First-principles data

PET-OMat-S (machine-learned potential) gives CoPtNi2 [P4/mmm] a bulk elastic modulus of 183 GPa. LDA gives C2Br3N [P21/c] (at 1.5 GPa) (remark: doubtful) a hole effective mass mh* harmonically averaged over directions of 2.662 m0. PBEsol gives CsMg2Be2As3 [Pmmm] a me* of 0.34 m0. r2SCAN+D3(BJ) gives CH₃N₃O₂Se [P-1] a distance from oxygen to the furthest atom in its first coordination sphere of 1.613 angstrom.